First-principles data

According to DFT-PBEsol, InSc3Al2N6 (#156) (fixed InGa3Al2N6 cell) has an effective mass of electrons of 1.11 m_e.
According to DFT-PBEsol, Ca2ZrTiO6 (Amm2) has an effective mass of electrons of 0.78 m_e.
According to r²SCAN+D3(BJ), H4ScNF4 (I4/mcm) (at 4 GPa) (remark: doubtful) has an effective mass of electrons of 0.98 m_e.
At the DFT-PBE level, rock-salt sodium iodide shows an effective mass of electrons of 0.27 m_e.
According to DFT-PBE, H3AlO3 (P212121) (-1% biaxial strain in the (001) plane) has an effective mass of electrons of 0.42 m_e.
According to PBE+D3(BJ), InGaSSe (#160) (+3% uniaxial strain parallel to [11-20]) has an effective mass of electrons of 0.11 m_e.
According to DFT (r2SCAN), YSc2Ga3N6 (#8) has an effective mass of electrons of 0.48 m_e.
According to DFT-PBE, RbLiSn2Cl6 (#123) (3 GPa) has an effective mass of electrons of 0.12 m_e.
According to DFT-PBEsol, CdZnGa4O8 (#216) (-3.6% (110) biaxial strain, out-of-plane dimension fixed) has an effective mass of electrons of 0.25 m_e.
According to GFN1-xTB (tight binding), GeSi2N4 (#6) (-2.25% (010) biaxial strain, out-of-plane dimension fixed) (remark: doubtful) has an effective mass of electrons of 0.83 m_e.
At the DFT-PBEsol level, Cs2Pt3S2Se2 (Fmm2) (+3% uniaxial strain along [100]) (remark: doubtful) shows an effective mass of electrons of 0.96 m_e.
At the optB86b-vdW level, W2S3Te (Pmn21) (remark: doubtful) shows an effective mass of electrons of 0.54 m_e.